{"formula": "Sn6Se2Te3S", "sg": "C2, no. 5", "xc": "r2SCAN", "enthalpy of formation [eV per atom]": -0.32}
{"formula": "LaTeBr", "sg": "P4/nmm, no. 129", "xc": "GW (G0W0@HSE06)", "theoretical smallest valence-to-conduction band gap at the same k-point [eV]": 1.395}